Computed values

1. amorphous InGaZnO4 (cooled at 270 K/ps), O atom (bonded to 1 In and 2 Ga; 2.28 Å from the defect) at an O vacancy holding two H (charge +2; as one H on metal and a hydroxyl; the missing O was bonded to 1 In, 1 Ga and 2 Zn; nearest metals Ga at 1.8 Å, In at 2.1 Å, Zn at 2.4 Å, Zn at 2.5 Å and In at 3.5 Å): LAK on r²SCAN geometries (remark: such values missed their lab check; a learned potential made the glass; the sign means little, as η is near 1) C_Q (e²qQ/h) of ¹⁷O 3.23 MHz